Computed values

* Al replacing Si at the NiSi₂(111)/TiN(111) coincidence interface (Si-terminated NiSi₂, N-terminated TiN), one solute atom per 0.88 nm², with TiN strained -2.8% and -2.8% to fit a 7:12 surface-cell match at 10.9° rotation: r2SCAN meta-GGA (remark: not checked against measurements; an idealized interface, with no sites tried inside the TiN; may not be fully relaxed; the conductor would break within itself first; the fracture surfaces are metastable) ΔE_seg (substitutional site in bulk NiSi₂ → TiN fracture surface, < 0 if bound) 0.01 eV